| compound | symmetry | case | method | remark | electron affinity [eV] |
|---|---|---|---|---|---|
| molybdenum rhenium sulfide (MoReS4) | Pm | 2D sheet, 2 ML | HSE06+D3(BJ) | doubtful | 4.34 |
| Ge4S2SeTe | P21/m | (010) surface, 5.9 Å film | DFT-r2SCAN | - | 4.18 |
| Ag3BrI2 | Imm2 | (100)-oriented surface, thickness t = 11.3 Å | DFT-PBEsol | - | 4.30 |
| ordered In0.5Ga0.5S0.25Te0.75 | R3m | (11-20)-oriented surface, thickness t = 4.1 Å | HISS | - | 4.46 |